DFT results

r2SCAN run on Ti3Mn2Fe (P4/mmm) (remark: doubtful) finished: electronic density of states near the Fermi level (within about 0.2 eV) = 0.750 states/eV per atom, spin polarization near E_F = -53.95 %, G_Hill = 67.92 GPa, Hill-averaged Young's modulus = 152.4 GPa, single-crystal elastic constant C11 = 179.7 GPa, single-crystal elastic constant C12 = 4.69 GPa